Relaxed structures from a DFT study of interstitial H near the interface of amorphous La2O3 on amorphous HfO2

They can include metastable forms and reference structures, such as a clean host or a free molecule. Learned potentials proposed many of the starting structures, and made any amorphous part.

A periodic cell (HHf40La36O134, net moment 1 μB), relaxed in r2SCAN:
211
Lattice="11 0 0 0 11 0 0 0 24.8596" pbc="T T T"
La 1.975 9.19 0.076
La 1.228 4.735 0.302
O 4.455 6.193 0.297
Hf 9.671 7.145 0.336
O 8.294 2.201 0.37
O 0.6 7.369 0.852
La 7.631 10.582 0.919
O 0.708 10.846 0.874
La 4.369 1.974 1.098
O 0.319 3.061 1.496
La 7.584 4.383 1.473
O 8.895 8.554 1.458
O 5.925 8.599 1.582
O 9.493 5.676 1.74
O 2.892 8.578 2.048
O 6.007 0.624 2.261
O 3.714 3.829 2.367
La 4.035 6.043 2.849
La 0.74 0.808 2.97
O 3.233 0.853 3.148
O 6.369 5.739 3.056
La 4.56 9.807 3.215
La 0.771 7.98 3.298
O 9.466 0.169 3.408
La 7.7 7.725 3.413
O 8.135 3.483 3.545
La 10.587 4.302 3.673
O 1.563 5.892 3.756
La 7.537 1.245 4.029
O 0.942 2.599 4.542
La 3.424 2.808 4.526
O 9.731 7.846 4.481
O 6.614 9.445 4.51
O 1.078 10.025 4.478
O 4.262 4.96 5.039
O 3.884 8.189 4.952
O 5.734 2.27 5.286
La 6.584 4.527 5.292
La 9.853 10.08 5.673
O 7.311 6.684 5.814
O 9.974 4.383 5.864
O 8.469 0.928 6.221
La 2.651 10.526 6.215
La 2.587 6.429 6.319
La 5.66 8.254 6.526
O 0.646 7.651 6.55
La 9.577 6.561 6.652
O 2.783 1.942 6.751
La 0.419 2.652 6.911
O 5.085 10.491 7.12
O 0.546 10.91 7.178
La 6.555 1.253 7.442
O 1.64 4.563 7.621
O 9.123 8.832 7.661
O 3.049 8.786 7.792
O 6.434 3.593 7.888
O 4.32 5.876 7.855
La 3.892 3.523 8.204
La 0.639 8.909 8.513
O 9.523 5.918 8.986
O 5.889 8.107 9.091
O 0.311 2.47 9.354
La 4.357 10.025 9.386
O 4.495 1.426 9.51
O 7.341 0.173 9.584
La 7.6 4.759 9.579
La 8.018 8.895 9.682
La 0.616 5.022 9.903
O 1.75 7.099 9.924
La 4.044 6.641 9.963
O 2.072 10.378 9.984
La 9.627 0.919 10.211
O 2.874 4.093 10.293
O 10.214 9.547 10.441
La 2.064 1.506 10.635
O 8.525 2.98 10.576
O 5.796 4.121 11.188
La 6.181 1.799 11.314
O 3.917 8.59 11.537
La 1.37 8.748 11.707
O 8.046 5.598 11.924
O 10.997 1.414 12.124
O 7.45 9.303 12.211
O 3.778 1.675 12.296
O 4.465 5.954 12.333
O 10.854 6.974 12.268
O 8.379 1.002 12.407
O 0.927 4.543 12.389
La 3.217 3.959 12.674
La 9.441 3.246 12.86
Hf 6.351 5.125 12.916
La 8.743 7.534 13.032
O 1.923 10.599 13.115
Hf 4.285 7.754 13.339
O 7.118 3.22 13.394
O 2.295 7.355 13.534
O 5.886 0.726 13.606
Hf 7.705 10.65 13.615
O 6.282 7.157 13.669
Hf 0.77 6.083 13.797
Hf 0.25 0.442 13.896
Hf 3.62 0.487 13.979
O 9.685 9.966 14.002
O 1.751 1.869 14.392
O 4.338 9.555 14.361
O 5.2 4.418 14.521
O 10.602 4.53 14.705
O 2.303 4.824 14.844
O 10.214 1.898 14.909
O 7.939 5.799 14.852
O 10.355 7.27 14.895
Hf 6.256 2.34 15.004
O 4.227 2.037 15.092
O 7.661 8.988 15.382
O 4.506 7.204 15.478
O 7.662 0.823 15.551
Hf 1.038 3.262 15.609
Hf 6.606 7.097 15.768
O 0.403 10.289 15.754
Hf 9.809 8.885 16.001
O 2.872 10.91 15.993
O 8.049 3.362 16.148
Hf 4.011 4.729 16.145
Hf 9.422 5.346 16.213
Hf 4.072 9.146 16.38
O 5.301 0.125 16.523
H 0.01 0.508 16.622
Hf 9.24 1.636 16.818
O 2.725 3.295 16.808
O 5.36 3.071 16.918
O 0.255 5.899 16.948
O 8.68 7.165 17.007
Hf 6.947 10.295 17.09
Hf 3.777 1.499 17.202
O 10.717 3.106 17.195
O 5.915 5.58 17.196
O 2.381 8.368 17.231
O 5.863 8.496 17.24
O 8.984 10.506 17.302
O 3.327 5.969 17.591
Hf 1.537 10.251 17.553
O 10.881 8.895 17.778
Hf 7.017 3.75 17.921
O 1.828 1.318 18.042
O 8.724 4.885 18.113
O 7.734 1.814 18.221
Hf 1.419 6.628 18.288
O 3.57 10.344 18.285
Hf 4.815 6.301 18.927
O 10.06 1.153 18.982
O 1.45 4.586 19.023
O 6.32 10.363 19.016
Hf 0.64 2.704 19.106
O 4.631 1.72 19.172
Hf 8.918 6.58 19.155
O 8.482 8.582 19.151
Hf 9.879 10.077 19.277
O 6.865 6.557 19.596
O 0.922 10.366 19.561
O 10.871 6.98 19.701
O 4.514 4.591 19.809
O 7.069 3.483 19.91
Hf 4.528 10.82 19.967
O 2.787 6.67 20.082
O 4.802 8 20.054
Hf 6.709 8.637 20.139
O 10.008 3.303 20.314
Hf 8.463 1.908 20.36
O 1.774 2.648 20.808
Hf 5.279 2.874 20.804
Hf 2.459 4.724 20.829
O 8.56 10.827 20.776
O 10.352 9.143 21.225
O 3.18 9.69 21.16
O 9.079 5.866 21.278
O 5.788 9.969 21.428
O 0.683 5.246 21.528
Hf 1.239 9.97 21.462
O 6.728 1.703 21.642
O 4.156 1.087 21.677
Hf 3.646 7.681 21.832
O 7.627 7.968 21.776
Hf 10.827 7.059 21.924
O 3.755 3.544 22.021
Hf 10.129 4.075 22.264
O 6.137 4.268 22.321
O 9.102 2.233 22.408
O 1.56 8.143 22.409
Hf 7.384 5.965 22.496
Hf 8.6 9.608 22.519
O 3.022 5.886 22.599
O 1.101 0.47 22.67
O 5.416 6.729 22.674
Hf 2.501 2.043 22.796
Hf 5.018 10.734 23.138
O 0.67 3.156 23.346
O 8.411 4.417 23.431
O 9.747 8.145 23.382
Hf 7.274 2.591 23.498
Hf 4.53 4.803 23.621
O 10.606 5.774 23.662
O 4.133 8.848 23.658
O 6.728 9.457 23.84
O 9.08 10.788 23.954
O 3.37 0.603 24.128
O 6.072 1.01 24.212
O 3.093 3.419 24.362
O 7.456 6.661 24.444
La 10.498 1.472 24.561
Hf 5.715 7.778 24.648
O 5.865 3.65 24.779

A periodic cell (HHf40La36O134, charge +1), relaxed in r2SCAN:
211
Lattice="11 0 0 0 11 0 0 0 24.8596" pbc="T T T"
La 2.003 9.185 0.102
La 1.247 4.727 0.29
O 4.449 6.169 0.308
O 8.303 2.172 0.364
Hf 9.683 7.135 0.351
O 0.609 7.368 0.853
La 7.639 10.569 0.915
O 0.716 10.828 0.896
La 4.392 1.96 1.103
O 0.334 3.058 1.492
La 7.591 4.369 1.465
O 8.912 8.547 1.469
O 5.932 8.585 1.595
O 9.504 5.662 1.743
O 2.913 8.564 2.068
O 6.032 0.619 2.265
O 3.751 3.822 2.378
La 4.052 6.041 2.856
La 0.768 0.819 2.976
O 3.26 0.852 3.15
O 6.392 5.733 3.062
La 4.582 9.805 3.23
La 0.778 8.005 3.296
La 7.714 7.731 3.424
O 9.507 0.168 3.45
O 8.152 3.466 3.531
La 10.606 4.325 3.641
O 1.59 5.928 3.77
La 7.563 1.229 4.037
O 0.977 2.631 4.516
La 3.458 2.81 4.522
O 9.747 7.861 4.493
O 6.64 9.458 4.521
O 1.118 10.041 4.498
O 3.921 8.201 4.972
O 4.288 4.947 5.069
O 5.765 2.262 5.307
La 6.636 4.525 5.267
La 9.892 10.093 5.689
O 9.965 4.415 5.828
O 7.334 6.688 5.82
O 8.509 0.946 6.248
La 2.69 10.552 6.226
La 2.597 6.473 6.292
La 5.688 8.247 6.55
O 0.658 7.692 6.558
La 9.594 6.585 6.651
O 2.8 1.972 6.78
La 0.409 2.696 6.85
O 5.132 10.493 7.148
O 0.589 10.942 7.202
La 6.581 1.262 7.443
O 1.655 4.613 7.582
O 9.151 8.852 7.695
O 4.35 5.935 7.847
O 3.081 8.81 7.804
O 6.463 3.626 7.867
La 3.946 3.606 8.11
La 0.68 8.941 8.516
O 9.503 5.905 8.994
O 5.929 8.108 9.142
O 0.225 2.56 9.238
La 4.401 10.015 9.404
O 4.546 1.473 9.48
La 7.577 4.771 9.561
O 7.347 0.196 9.653
La 8.062 8.932 9.711
La 0.629 5.053 9.833
O 1.75 7.112 9.909
La 4.038 6.647 9.977
O 2.125 10.394 9.985
La 9.678 0.994 10.172
O 2.866 4.08 10.242
La 2.127 1.595 10.36
O 10.26 9.662 10.459
O 8.389 2.905 10.628
O 5.741 4.161 11.153
La 6.15 1.811 11.258
O 3.91 8.603 11.529
La 1.35 8.796 11.703
O 0.188 1.682 11.947
O 8.031 5.553 11.939
O 7.571 9.337 12.244
O 3.631 1.559 12.269
O 10.82 7.055 12.296
O 0.923 4.653 12.371
O 4.369 5.944 12.363
La 3.137 3.918 12.646
O 8.916 0.89 12.704
La 9.403 3.433 12.806
Hf 6.279 5.122 12.899
La 8.707 7.492 13.059
O 7.109 3.226 13.338
Hf 4.247 7.78 13.333
O 1.58 10.525 13.277
O 6.097 0.774 13.482
Hf 10.912 0.626 13.636
O 6.234 7.156 13.634
O 2.261 7.432 13.557
Hf 7.759 10.624 13.711
Hf 0.767 6.146 13.801
Hf 3.296 0.469 13.965
O 4.193 9.617 14.328
O 9.751 9.94 14.312
O 1.621 1.836 14.405
O 5.154 4.353 14.484
O 10.572 4.596 14.679
O 10.145 2.073 14.846
O 2.283 4.838 14.828
O 7.871 5.789 14.829
Hf 6.239 2.306 14.93
O 10.297 7.234 14.934
O 4.218 1.91 15.024
O 7.558 8.995 15.361
O 4.471 7.249 15.455
O 7.63 0.801 15.6
Hf 0.965 3.312 15.577
Hf 6.533 7.08 15.766
H 0.875 0.697 15.912
O 2.726 10.889 16.042
O 8.062 3.35 16.12
Hf 3.983 4.67 16.131
Hf 9.659 8.778 16.091
Hf 9.362 5.351 16.182
O 0.144 0.213 16.336
Hf 4.014 9.147 16.37
O 5.219 0.06 16.518
O 2.7 3.227 16.741
Hf 9.311 1.533 16.774
O 5.343 3.017 16.878
O 0.202 5.852 16.969
O 8.582 7.173 16.97
Hf 6.884 10.281 17.105
Hf 3.777 1.474 17.212
O 10.759 3.016 17.199
O 5.878 5.544 17.154
O 2.348 8.356 17.246
O 5.813 8.47 17.252
O 8.91 10.436 17.358
O 3.31 5.931 17.56
O 10.889 8.937 17.676
Hf 1.541 10.251 17.688
Hf 7.026 3.685 17.868
O 8.701 4.88 18.087
O 1.912 1.302 18.198
O 7.807 1.794 18.193
Hf 1.41 6.565 18.291
O 3.575 10.296 18.315
Hf 4.796 6.275 18.913
O 10.1 1.087 18.978
O 1.465 4.547 19.017
O 6.315 10.338 19.03
Hf 0.653 2.667 19.127
O 4.666 1.692 19.165
Hf 8.901 6.501 19.224
O 8.5 8.506 19.178
Hf 9.852 10.031 19.317
O 6.839 6.523 19.569
O 0.901 10.287 19.621
O 10.867 6.982 19.684
O 4.501 4.566 19.797
O 7.072 3.451 19.872
Hf 4.526 10.802 19.993
O 2.779 6.642 20.071
O 4.795 7.958 20.075
Hf 6.699 8.596 20.131
Hf 8.467 1.887 20.336
O 10 3.28 20.304
O 1.764 2.643 20.85
Hf 5.297 2.861 20.794
Hf 2.465 4.699 20.839
O 8.55 10.794 20.768
O 3.171 9.669 21.185
O 9.072 5.836 21.272
O 10.34 9.117 21.264
O 5.79 9.939 21.434
O 0.673 5.229 21.507
Hf 1.233 9.937 21.526
O 6.745 1.687 21.626
O 4.165 1.068 21.684
Hf 3.649 7.654 21.845
O 7.604 7.928 21.77
Hf 10.828 7.037 21.942
O 3.775 3.525 22.025
Hf 10.143 4.04 22.267
O 6.159 4.25 22.311
O 9.116 2.203 22.403
O 1.554 8.112 22.444
Hf 7.389 5.945 22.528
Hf 8.572 9.577 22.529
O 3.018 5.86 22.599
O 1.111 0.455 22.708
O 5.415 6.695 22.696
Hf 2.515 2.03 22.81
Hf 5.022 10.709 23.146
O 0.678 3.142 23.358
O 8.431 4.392 23.439
O 9.693 8.086 23.378
Hf 7.292 2.566 23.489
Hf 4.545 4.781 23.62
O 10.621 5.755 23.66
O 4.139 8.819 23.664
O 6.733 9.427 23.847
O 9.101 10.749 23.951
O 3.387 0.577 24.141
O 6.09 0.985 24.202
O 3.106 3.397 24.366
O 7.446 6.626 24.475
La 10.508 1.451 24.57
Hf 5.711 7.752 24.67
O 5.879 3.63 24.768

A periodic cell (HHf40La36O134, charge -1), relaxed in r2SCAN:
211
Lattice="11 0 0 0 11 0 0 0 24.8596" pbc="T T T"
La 1.969 9.198 0.055
La 1.221 4.743 0.304
O 4.457 6.208 0.297
Hf 9.668 7.154 0.328
O 8.29 2.214 0.378
O 0.597 7.381 0.852
La 7.622 10.589 0.913
O 0.712 10.856 0.866
La 4.365 1.981 1.091
O 0.315 3.062 1.506
La 7.586 4.389 1.473
O 8.889 8.561 1.455
O 5.923 8.606 1.576
O 9.492 5.685 1.74
O 2.885 8.589 2.038
O 5.997 0.626 2.263
O 3.714 3.826 2.371
La 4.032 6.04 2.845
La 0.736 0.803 2.968
O 6.364 5.74 3.056
O 3.225 0.85 3.153
La 4.553 9.806 3.208
La 0.771 7.97 3.293
O 9.459 0.171 3.401
La 7.697 7.722 3.405
O 8.131 3.489 3.551
La 10.586 4.288 3.683
O 1.555 5.876 3.74
La 7.532 1.25 4.024
La 3.418 2.803 4.533
O 9.727 7.838 4.474
O 6.608 9.438 4.508
O 1.064 10.015 4.47
O 0.937 2.583 4.554
O 3.872 8.181 4.945
O 4.256 4.963 5.033
O 5.727 2.268 5.276
La 6.567 4.523 5.304
La 9.839 10.07 5.668
O 7.302 6.676 5.814
O 9.98 4.363 5.876
O 8.451 0.913 6.209
La 2.636 10.51 6.21
La 2.588 6.408 6.336
O 0.643 7.628 6.545
La 5.651 8.252 6.52
La 9.574 6.546 6.649
O 2.782 1.923 6.748
La 0.428 2.629 6.939
O 5.062 10.484 7.108
O 0.53 10.893 7.169
La 6.54 1.239 7.442
O 1.64 4.535 7.636
O 9.112 8.816 7.652
O 3.029 8.772 7.786
O 6.424 3.568 7.893
O 4.309 5.848 7.866
La 3.868 3.486 8.258
La 0.621 8.886 8.514
O 9.543 5.902 8.966
O 5.865 8.119 9.067
O 0.349 2.424 9.4
La 4.327 10.022 9.383
O 4.504 1.403 9.517
O 7.361 0.169 9.562
La 7.62 4.741 9.583
La 7.998 8.876 9.679
La 0.605 5 9.936
O 1.739 7.094 9.932
La 4.037 6.629 9.972
O 2.042 10.362 9.986
La 9.621 0.889 10.239
O 2.879 4.131 10.324
O 10.194 9.5 10.437
O 8.609 3.013 10.602
La 2.016 1.439 10.785
O 5.806 4.11 11.184
La 6.179 1.803 11.323
O 3.906 8.582 11.538
La 1.364 8.735 11.717
O 7.956 5.737 11.818
O 10.959 1.284 12.192
O 7.43 9.318 12.193
O 3.831 1.712 12.301
O 4.477 5.954 12.33
O 10.844 6.944 12.251
O 8.324 1.002 12.378
O 0.9 4.49 12.397
La 3.231 3.969 12.692
La 9.494 3.136 12.915
Hf 6.366 5.146 12.905
La 8.73 7.553 13.011
O 2.002 10.667 13.025
Hf 4.27 7.75 13.35
O 7.139 3.239 13.384
O 2.279 7.321 13.51
O 5.881 0.728 13.616
Hf 7.693 10.647 13.616
O 6.265 7.182 13.669
Hf 0.746 6.055 13.788
Hf 0.342 0.343 14.028
Hf 3.679 0.508 13.986
O 9.648 9.995 14.002
O 1.773 1.894 14.375
O 4.308 9.544 14.377
O 5.214 4.446 14.518
O 10.615 4.494 14.728
O 7.92 5.788 14.8
O 10.254 1.832 14.934
O 2.297 4.838 14.85
O 10.303 7.192 14.872
Hf 6.288 2.371 15.008
O 4.255 2.075 15.084
O 7.63 8.99 15.356
O 7.669 0.831 15.549
O 4.479 7.176 15.479
O 0.569 9.889 15.534
Hf 1.065 3.255 15.632
Hf 6.605 7.101 15.755
Hf 9.859 8.866 15.966
O 2.848 10.981 15.968
O 8.074 3.374 16.127
Hf 4.029 4.768 16.139
Hf 9.4 5.34 16.189
Hf 4.034 9.146 16.4
O 5.287 0.12 16.496
Hf 9.323 1.566 16.832
O 2.757 3.32 16.802
O 5.39 3.082 16.916
H 0.024 0.619 16.965
O 0.209 5.936 16.987
O 8.628 7.146 16.983
Hf 6.939 10.282 17.049
Hf 3.801 1.524 17.21
O 10.738 3.103 17.215
O 5.922 5.585 17.199
O 2.357 8.383 17.25
O 5.835 8.491 17.222
O 8.969 10.484 17.289
Hf 1.465 10.339 17.444
O 3.331 5.984 17.605
O 10.855 8.916 17.759
Hf 7.058 3.723 17.913
O 1.908 1.379 18.116
O 8.736 4.883 18.109
O 7.784 1.817 18.22
O 3.557 10.37 18.248
Hf 1.424 6.67 18.282
Hf 4.838 6.302 18.922
O 1.459 4.595 19.03
O 6.312 10.354 18.985
O 10.05 1.166 19.082
Hf 0.649 2.715 19.115
Hf 8.931 6.588 19.131
O 8.49 8.58 19.148
O 4.673 1.726 19.168
Hf 9.886 10.086 19.255
O 0.925 10.359 19.517
O 6.885 6.564 19.61
O 10.877 7.007 19.707
O 4.514 4.604 19.823
O 7.073 3.478 19.914
Hf 4.519 10.819 19.934
O 4.818 8.002 20.044
O 2.783 6.691 20.091
Hf 6.724 8.655 20.135
O 9.999 3.337 20.33
Hf 8.471 1.915 20.37
O 1.766 2.675 20.836
Hf 5.283 2.878 20.804
Hf 2.463 4.74 20.828
O 8.524 10.812 20.774
O 3.18 9.692 21.134
O 10.354 9.167 21.22
O 9.086 5.889 21.28
Hf 1.241 9.989 21.421
O 5.774 9.981 21.412
O 0.688 5.265 21.539
O 4.141 1.093 21.66
O 6.719 1.71 21.666
Hf 3.645 7.696 21.814
O 7.627 7.988 21.787
Hf 10.831 7.077 21.916
O 3.761 3.554 22.027
Hf 10.13 4.091 22.264
O 6.139 4.281 22.324
O 9.104 2.239 22.422
O 1.562 8.166 22.394
Hf 7.385 5.98 22.484
Hf 8.609 9.623 22.511
O 1.103 0.479 22.649
O 3.026 5.904 22.605
O 5.417 6.743 22.671
Hf 2.496 2.058 22.789
Hf 5.019 10.754 23.121
O 0.665 3.168 23.358
O 8.409 4.431 23.429
O 9.763 8.164 23.383
Hf 7.271 2.606 23.5
Hf 4.529 4.818 23.616
O 4.131 8.867 23.649
O 10.605 5.787 23.67
O 6.721 9.476 23.834
O 9.076 10.799 23.959
O 3.369 0.615 24.122
O 6.066 1.024 24.218
O 3.09 3.436 24.365
O 7.459 6.679 24.435
La 10.493 1.481 24.556
Hf 5.712 7.794 24.635
O 5.863 3.663 24.785

A periodic cell (HHf40La36O134, net moment 1 μB), relaxed in r2SCAN:
211
Lattice="11 0 0 0 11 0 0 0 24.8596" pbc="T T T"
La 1.967 9.187 0.071
La 1.22 4.735 0.306
O 4.452 6.196 0.293
Hf 9.664 7.145 0.333
O 8.288 2.203 0.367
O 0.594 7.369 0.849
La 7.625 10.581 0.918
O 0.704 10.847 0.869
La 4.362 1.974 1.097
O 0.313 3.058 1.495
La 7.578 4.382 1.474
O 8.889 8.553 1.455
O 5.921 8.602 1.577
O 9.489 5.674 1.735
O 2.886 8.578 2.043
O 6.001 0.624 2.259
O 3.709 3.827 2.365
La 4.03 6.041 2.849
La 0.734 0.804 2.969
O 3.228 0.852 3.145
O 6.364 5.739 3.055
La 4.553 9.805 3.211
La 0.767 7.974 3.298
O 9.458 0.167 3.402
La 7.696 7.724 3.412
O 8.129 3.483 3.547
La 10.581 4.295 3.678
O 1.557 5.885 3.749
La 7.531 1.244 4.028
O 0.935 2.592 4.545
La 3.418 2.806 4.527
O 9.727 7.842 4.479
O 6.607 9.443 4.507
O 1.071 10.022 4.475
O 3.878 8.184 4.948
O 4.257 4.958 5.036
O 5.729 2.27 5.286
La 6.576 4.526 5.296
La 9.847 10.076 5.672
O 7.306 6.682 5.812
O 9.973 4.377 5.869
O 8.463 0.923 6.216
La 2.645 10.523 6.213
La 2.585 6.422 6.323
O 0.642 7.643 6.549
La 5.654 8.253 6.523
O 2.78 1.937 6.749
La 9.573 6.557 6.652
La 0.419 2.645 6.92
O 5.08 10.489 7.119
O 0.54 10.905 7.177
La 6.553 1.248 7.443
O 1.639 4.555 7.627
O 9.119 8.828 7.658
O 3.042 8.785 7.79
O 6.432 3.586 7.894
O 4.317 5.869 7.855
La 3.887 3.512 8.214
La 0.634 8.902 8.513
O 9.528 5.915 8.984
O 5.882 8.108 9.084
O 0.322 2.458 9.369
La 4.348 10.024 9.383
O 4.495 1.419 9.514
O 7.348 0.171 9.581
La 7.609 4.749 9.583
La 8.013 8.889 9.678
La 0.618 5.019 9.91
O 1.753 7.098 9.925
La 4.048 6.637 9.963
O 2.063 10.375 9.989
La 9.631 0.903 10.224
O 2.881 4.102 10.299
O 10.21 9.526 10.442
O 8.546 2.979 10.581
La 2.053 1.493 10.671
O 5.806 4.114 11.195
La 6.185 1.795 11.315
O 3.92 8.587 11.54
La 1.375 8.742 11.71
O 8.047 5.607 11.915
O 10.99 1.383 12.151
O 7.447 9.299 12.211
O 3.792 1.682 12.301
O 4.482 5.953 12.333
O 10.864 6.961 12.265
O 8.366 0.998 12.399
O 0.93 4.529 12.392
La 3.228 3.964 12.673
La 9.46 3.221 12.864
Hf 6.366 5.122 12.921
La 8.752 7.533 13.025
O 1.942 10.605 13.105
Hf 4.294 7.749 13.34
O 7.133 3.219 13.4
O 2.304 7.342 13.534
O 5.889 0.726 13.609
Hf 7.707 10.644 13.614
O 6.293 7.156 13.676
Hf 0.773 6.075 13.798
Hf 0.276 0.415 13.943
Hf 3.639 0.481 13.976
O 9.685 9.965 13.99
O 1.758 1.872 14.401
O 4.356 9.551 14.359
O 5.203 4.409 14.52
O 10.608 4.519 14.705
O 2.308 4.818 14.85
O 10.222 1.879 14.933
O 7.946 5.788 14.853
O 10.359 7.265 14.886
Hf 6.261 2.341 15.003
O 4.233 2.027 15.1
O 7.671 8.991 15.388
O 4.518 7.205 15.483
O 7.665 0.824 15.553
Hf 1.047 3.263 15.62
O 0.416 10.242 15.743
Hf 6.624 7.096 15.771
Hf 9.833 8.891 15.989
O 2.879 10.902 15.98
Hf 4.018 4.727 16.148
O 8.051 3.357 16.153
Hf 9.429 5.333 16.217
Hf 4.09 9.147 16.378
O 5.311 0.111 16.523
H 0.221 0.843 16.824
Hf 9.238 1.646 16.816
O 2.734 3.293 16.818
O 5.364 3.066 16.918
O 0.262 5.904 16.939
O 8.678 7.15 17.005
Hf 6.966 10.298 17.094
Hf 3.78 1.489 17.192
O 10.696 3.146 17.198
O 5.915 5.576 17.198
O 2.399 8.362 17.233
O 5.877 8.497 17.246
O 9.016 10.524 17.288
Hf 1.526 10.225 17.522
O 3.324 5.966 17.591
O 10.885 8.87 17.781
Hf 7.014 3.75 17.924
O 1.792 1.316 18.01
O 8.72 4.883 18.12
O 7.727 1.809 18.218
Hf 1.414 6.639 18.284
O 3.562 10.366 18.276
Hf 4.812 6.304 18.923
O 10.055 1.161 18.983
O 1.44 4.597 19.023
O 6.318 10.373 19.015
Hf 0.62 2.727 19.113
Hf 8.91 6.589 19.145
O 8.471 8.596 19.129
O 4.617 1.726 19.167
Hf 9.878 10.081 19.273
O 0.919 10.363 19.544
O 6.862 6.561 19.594
O 10.862 6.978 19.7
O 4.51 4.596 19.81
O 7.062 3.481 19.911
O 4.797 8.007 20.044
Hf 4.522 10.824 19.961
O 2.783 6.676 20.079
Hf 6.704 8.643 20.131
O 9.999 3.31 20.314
Hf 8.455 1.908 20.363
O 1.769 2.65 20.795
Hf 5.271 2.876 20.804
Hf 2.456 4.732 20.826
O 8.558 10.828 20.771
O 10.348 9.145 21.217
O 3.176 9.694 21.152
O 9.074 5.866 21.279
Hf 1.235 9.973 21.448
O 5.782 9.97 21.424
O 0.679 5.246 21.529
O 6.72 1.702 21.641
O 4.151 1.09 21.671
Hf 3.643 7.687 21.827
O 7.627 7.971 21.764
Hf 10.821 7.06 21.919
O 3.744 3.546 22.019
Hf 10.121 4.081 22.268
O 6.128 4.269 22.318
O 9.095 2.236 22.405
O 1.555 8.147 22.4
Hf 7.377 5.967 22.49
Hf 8.597 9.609 22.516
O 3.02 5.892 22.594
O 1.095 0.472 22.657
O 5.412 6.736 22.667
Hf 2.494 2.045 22.794
Hf 5.013 10.737 23.133
O 0.665 3.156 23.343
O 8.401 4.419 23.431
O 9.745 8.148 23.378
Hf 7.266 2.592 23.499
Hf 4.522 4.804 23.62
O 10.599 5.774 23.661
O 4.127 8.852 23.654
O 6.725 9.458 23.833
O 9.074 10.79 23.951
O 3.363 0.608 24.12
O 6.066 1.01 24.211
O 3.086 3.422 24.36
O 7.452 6.666 24.437
La 10.493 1.472 24.558
Hf 5.71 7.782 24.643
O 5.859 3.651 24.777
